First-principles data

Q: What does r2SCAN+D3(BJ) give for Ta$_3$NbSn$_2$O$_{12}$ [P1, no. 1]?
A: The ΔE$_f$ is -2.72 eV/atom.

Task: estimate the r2SCAN+D3(BJ)-ATM result for neutral copper in an interstitial position in ordered In$_{0.6}$Ga$_{0.4}$P [Imm2, no. 44] (supercell of 30 atoms).
Answer: computed largest energy gap near the Fermi level 1.167 eV and computed energy separation between the highest filled and lowest empty states 0.000 eV

Task: estimate the HISS result for a (101)-oriented ScCuOS surface [P4/nmm, no. 129] (6.6-Å-thick slab) (remark: doubtful: it includes the strain energy of another functional's geometry).
Answer: γ$_{surf}$ 0.33 J m-2

Task: estimate the r²SCAN result for Cd$_5$S$_2$SeTe$_2$ [Cm, no. 8].
Answer: electron band mass 0.11 m₀